{"compound": "hexagonal actinium bromide (AcBr3)", "space_group": "P6_3/m", "system": "(10-10) facet", "method": "r2SCAN+rVV10", "surface energy [J/m2]": 0.25}
{"compound": "tetragonal W5Si6", "space_group": "I4/mmm", "method": "r²SCAN", "bulk modulus [GPa]": 251}
{"compound": "tetragonal CaRuGe", "space_group": "P4/nmm", "method": "r²SCAN", "bulk modulus [GPa]": 71}
{"compound": "orthorhombic LiAlW2N4", "space_group": "Pnnm", "method": "r²SCAN", "formation energy [eV/atom]": -1.04}
{"compound": "Ca3AuV12O32", "space_group": "P1", "method": "HSE06", "volume [Å³/atom]": 13.8}
{"compound": "rhombohedral Sr3Pt2Sb2IF", "space_group": "R3m", "method": "r2SCAN+rVV10", "formation energy [eV/atom]": -1.64}
{"compound": "HoNiSi2", "space_group": "Immm", "method": "r²SCAN", "density [g/cm³]": 7.28, "energy above competing phases [meV/atom]": 81, "states at Fermi level [per eV per atom]": 0.34}
{"compound": "monoclinic Mg8TaO3(SO4)7F", "space_group": "Cm", "method": "r2SCAN0", "net magnetic moment [μB/atom]": 0.00}
{"compound": "rhombohedral BaCuAl4Si2", "space_group": "R-3m", "method": "r²SCAN", "surface energy of the lowest termination of the easiest face [J/m²]": 0.90, "work function of the lowest termination of the easiest face [eV]": 1.71}
{"compound": "Hf2MnOs", "space_group": "Fm-3m", "method": "r²SCAN", "shear modulus [GPa]": 78, "Young's modulus [GPa]": 203}
{"compound": "monoclinic Mg16TcAs7N24", "space_group": "Pm", "method": "r2SCANh", "net magnetic moment [μB/atom]": 0.00}
{"compound": "monoclinic NiIrGe2", "space_group": "P2_1/m", "system": "(10-2) facet, spin-paired calculation", "method": "r2SCAN+rVV10", "surface energy [J/m2]": 1.92}
{"compound": "rhombohedral AuAlO2", "space_group": "R-3m", "method": "the study of doping limits (r2SCAN, against HSE06's band edges)", "p-type doping limit above the valence-band top [eV]": -2.09, "n-type doping limit below the conduction-band bottom [eV]": 1.20}
{"compound": "Na", "space_group": "Fm-3m", "method": "r2SCAN+rVV10", "formation energy [eV/atom]": 0.00}
{"compound": "MnFe4Ga", "space_group": "P-1", "system": "(021) surface", "method": "r²SCAN", "work function [eV]": 4.58}
{"compound": "rhombohedral Mg2HfTi2CN4", "space_group": "R-3m", "method": "r²SCAN", "net magnetic moment [μB/atom]": 0.00}